r²SCAN predicts that tetragonal Ba4Ti3TaO12(110) [P4/mmm, tetragonal] has a γ_surf of 1.3 J/m2. r²SCAN predicts that orthorhombic PtBe2B2(011) [Aea2, orthorhombic] (remark: may be polar) has a γ_surf of 1.8 J/m2. r²SCAN gives tetragonal Fe5B3(111) [I4/mcm, tetragonal] a γ_surf of 2.9 J/m2. r²SCAN predicts that monoclinic Na3Sr5Nb4V4O24(22-3) [C2, monoclinic] has a γ_surf of 1.2 J/m2. r²SCAN gives hexagonal Cd3NiCr8S16(10-11) [P6_3mc, hexagonal] a γ_surf of 1.0 J/m2. r2SCAN+rVV10 predicts that orthorhombic VSBr(010) [Pmmn, orthorhombic] has a γ_surf of 0.1 J/m2. r²SCAN gives the (021) surface of HfFe4Si2 [Pnnm] a γ_surf of 2.4 J/m2. PBEsol gives rhombohedral Y2Fe3Ru(0001) [R-3m, rhombohedral] a γ_surf of 2.0 J/m2. r2SCAN+rVV10 gives the (211) surface of Cs2BaTe2 [Ibam] a γ_surf of 0.2 J/m2. r2SCAN+rVV10 predicts that rhombohedral KZr3F13(10-11) [R-3m, rhombohedral] has a γ_surf of 0.4 J/m2. r²SCAN gives tetragonal W2CoB2(211) [P4/mbm, tetragonal] (non-spin-polarized) a γ_surf of 3.2 J/m2. r²SCAN gives cubic BeCr2O4(111) [Fd-3m, cubic] a γ_surf of 2.0 J/m2. r²SCAN gives the (103) surface of Be13C5N2 [I-4m2] a γ_surf of 1.9 J/m2. r²SCAN predicts that cubic LiCo2Si(111) [Fm-3m, cubic] (non-spin-polarized) has a γ_surf of 2.3 J/m2. r²SCAN gives monoclinic NaBa2B17C(40-1) [Cm, monoclinic] (remark: may be polar) a γ_surf of 1.9 J/m2. r2SCAN+U gives the (001) surface of ZnAlCrO4 [Imma] (remark: may be polar) a γ_surf of 2.0 J/m2.